First-principles data

According to r2SCAN, Mo1 Ni8 V1 (space group P4/m) has a density of 9.259 g/cm³, a mean distance to the nearest neighbour of 2.474 Å, a lattice constant a of 5.631 Å, a lattice constant c of 3.486 Å, a mean distance from Mo to its 12 nearest neighbours of 2.517 Å and a mean distance from V to its 12 nearest neighbours of 2.489 Å.
At the r2SCAN level, a phosphorus dopant on a nitrogen site (P(N)) (site 4 of 4) in Hf2 N7 Ti5 (space group R-3m) (14.3% P substitution) shows a lattice constant a of 3.112 Å, a lattice constant c of 54.58 Å, a mean distance from the doped site to its 6 nearest neighbours of 2.520 Å and a change in volume per atom of 7.841 %.